Calculated properties

Formula, Space group, Theory, Remark, Energy of mixing from SrBa2PbTe4 and SrCd2PbTe4 in the P2/m structure [meV/atom]
SrBaCdPbTe4, "P-1, #2", PBEsol, doubtful: the cell and its end members may not have kept one structure, 55.52
Sr2Ba3CdPb2Te8, C2/m, SevenNet-l3i5 (machine-learned potential), doubtful: the cell and its end members may not have kept one structure, 22.86